Computed values

compound  symmetry  system  method  DOS near EF (about ±0.2 eV) [states/eV per atom]
ZrTiN  C2/m  (001) surface, 14.8 Å film  HSE06 hybrid DFT  0.563